formula, case, method, Ta-O Wiberg bond order (bond to the leaving group), intrinsic atomic orbital charge on the central Ta [e], intrinsic atomic orbital charge on the leaving O [e], Ta-F Wiberg bond order (forming bond)
second transition state for cleavage of the Ta–O bond in the Ta2O5 cluster model TaO(OH)2-OTaO(OH)2 by HF2⁻ in water, "1 further explicit water, etchant at 1 mol/L, a path on which the metal first binds the new group; at this point: Ta-F forms and H transfer", ωB97M-V/SMD//B3LYP-D4, 1.08, 2.06, -0.81, 0.05